DFT results

Fr3KBr4 [Cmmm], +1.5% uniaxial strain along [010] | rSCAN | calculated band gap 4.25 eV
orthorhombic Ru₂TaVO₈ (ruthenium tantalum vanadium oxide) [Imm2, orthorhombic], ε_biax = +2.4% in the (010) plane, all other strains zero | r2SCAN | calculated band gap 0.00 eV
Ga5Al3TeSe7 [P3m1], -2.25% biaxial strain in the (0001) plane, other dimensions held | LC-ωPBE | calculated band gap 5.07 eV
Al2B3P4As [R3m], -2% biaxial strain in the (0001) plane | WC | calculated band gap 0.00 eV